Computed values

## SnHfS4 (I4_1/a, #88), (110)-oriented surface, 6.6 Å thick film
PBE0@PBE results
calculated lowest direct band-gap energy E_dir: 1.483 eV

## Ga4Te2SeS (Pm, #6), sheet, N = 2 layers
HSE06@PBE results
calculated lowest direct band-gap energy E_dir: 1.690 eV